Within r2SCAN, LaFe3Al2 (space group P6/mmm) is found to have a ρ × λ (worst axis) of 25.7 ×10⁻¹⁶ Ω m².
LaPdAgGe$_{2}$ (space group I-4m2) was studied in r2SCAN, where its ρ × λ (worst axis) equals 17.9 ×10⁻¹⁶ Ω m².
Within r2SCAN, Mg$_{8}$RhIr$_{2}$ (space group Immm) is found to have a ρ × λ (worst axis) of 25.3 ×10⁻¹⁶ Ω m².
Sc$_{2}$TaCo$_{5}$B$_{2}$ (space group P4/mbm) was studied in r2SCAN, where its ρ × λ (worst axis) equals 56.2 ×10⁻¹⁶ Ω m² and its transport spin polarization equals 22 %.